Simulation summary

HfCo6Si6 [P6/mmm], (10-11) surface, 7.3 Å film by r2SCAN → surface energy 2.18 J/m²
IrCo2AgAl4 [R-3m], (11-20) surface, 4.2 Å film by HSE06 (remark: doubtful: it includes the strain energy of another functional's geometry) → surface energy 1.73 J/m²
Ag2F5 (100) surface [No. 15], film thickness 13.5 Å by HSE06 (remark: doubtful: it includes the strain energy of another functional's geometry) → surface energy -0.42 J/m²
TaScN2 (11-20) surface [No. 194], film thickness 7.6 Å by PBEsol → surface energy 3.20 J/m²
AuMgBa2 (11-20) surface [No. 160], film thickness 9.5 Å by SCAN+rVV10 (remark: doubtful: it includes the strain energy of another functional's geometry) → surface energy 0.52 J/m²
Ti2Te [I4/mmm], (110) surface, 12.3 Å film by mBEEF (remark: doubtful: it includes the strain energy of another functional's geometry) → surface energy 1.14 J/m²
TlK2Br3 (100) surface [No. 71], film thickness 9.3 Å by PBEsol → surface energy 0.20 J/m²
Pd7V5 (110) surface [No. 12], film thickness 10.3 Å by r2SCAN → surface energy 2.26 J/m²
InPtY2 (110) surface [No. 123], film thickness 12.5 Å by HSE06 (remark: doubtful: it includes the strain energy of another functional's geometry) → surface energy 0.98 J/m²
AgMgSr (100) surface [No. 62], film thickness 7.7 Å by HSE06 (remark: doubtful: it includes the strain energy of another functional's geometry) → surface energy 0.64 J/m²
Ga2Nb3C (001) surface [No. 213], film thickness 8.8 Å by WC (remark: doubtful: it includes the strain energy of another functional's geometry) → surface energy 2.69 J/m²
In2Rh (10-10) surface [No. 189], film thickness 6.4 Å by PET-OMAD-S (machine-learned potential) → surface energy 1.10 J/m²
potassium tetrafluoromanganate(III) (KMnF4) [No. 14], (010)-oriented surface, film thickness 11.5 Å by r2SCAN+rVV10 → surface energy 0.47 J/m²
ZnBeS2 (100) surface [No. 33], film thickness 12.4 Å by r2SCAN+D3(BJ) → surface energy 0.73 J/m²
Pb3SnS4 [P21/m], (010) surface, 6.2 Å film by HSE06 → surface energy 0.38 J/m²
RhLaAsF (101) surface [No. 129], film thickness 10.9 Å by HSE12s (remark: doubtful: it includes the strain energy of another functional's geometry) → surface energy 1.07 J/m²
Ga4CoRh2La (11-20) surface [No. 166], film thickness 10.4 Å by r2SCAN → surface energy 1.41 J/m²
Cd2STe [Pmn21], (100) surface, 10.9 Å film by BLYP+D3 (remark: doubtful: it includes the strain energy of another functional's geometry) → surface energy 0.49 J/m²
CaMgGa2Al [I-4m2], (100) surface, 4.2 Å film by r2SCAN+rVV10 → surface energy 1.06 J/m²
AlBN2 (010) surface [No. 7], film thickness 16.9 Å by r2SCAN+rVV10 (remark: doubtful: it includes the strain energy of another functional's geometry) → surface energy 2.66 J/m²
RhCrAs (10-10) surface [No. 189], film thickness 11.1 Å by MACE-MPA-0 (machine-learned potential) (remark: not the ground state) → surface energy 1.20 J/m²
Nb3Ge2 (100) surface [No. 127], film thickness 13.6 Å by PET-OMat-S (machine-learned potential) → surface energy 2.01 J/m²
Fe3Cr5 (010) surface [No. 65], film thickness 3.9 Å by LDA (remark: doubtful: it includes the strain energy of another functional's geometry) → surface energy 3.33 J/m²
aluminum (Al) [No. 166], (11-20)-oriented surface, film thickness 11.4 Å by vdW-DF-cx (remark: doubtful: it includes the strain energy of another functional's geometry) → surface energy 1.21 J/m² [lab value: Al (Fm-3m): mean surface energy = 1.14 J/m² (in ultra high vacuum or helium)]